First-principles data

- Ni3B (space group No. 121): DFT-PBEsol DOS near EF (about ±0.4 eV) 0.834 states/eV per atom
- Na6CdGe2 (space group No. 12), neutral V_Ge, supercell size: 36 atoms: DFT-PBEsol (remark: doubtful: the cell isn't fully relaxed) DOS near EF (about ±0.4 eV) 0.278 states/eV per atom
- AuAg3In2 (space group P3m1), Cd substituting for Ag (site 4 of 6), 1 in 24: hybrid DFT (HSE06) DOS near EF (about ±0.4 eV) 0.291 states/eV per atom
- TiWNi2Si2 (space group No. 11): v2-sregTM DOS near EF (about ±0.4 eV) 0.615 states/eV per atom
- MnPdNi4 (space group No. 99): DFT (r2SCAN) DOS near EF (about ±0.4 eV) 0.879 states/eV per atom, electron spin polarization in an energy window around EF -62.34 %, G_VRH 72.99 GPa, Hill-averaged Young's modulus 193.5 GPa, C11 285.6 GPa, C12 96.23 GPa
- BaZn2Ga6 (space group P4/mmm), neutral Ga vacancy (10-fold site), 36-atom cell: DFT (r2SCAN) DOS near EF (about ±0.4 eV) 0.331 states/eV per atom
- HfZr5NbN7 (space group R3m), neutral N vacancy (site 3 of 7), 42-atom cell: DFT-PBEsol DOS near EF (about ±0.4 eV) 0.329 states/eV per atom
- Pt (space group No. 225): DFT-PBEsol DOS near EF (about ±0.4 eV) 1.507 states/eV per atom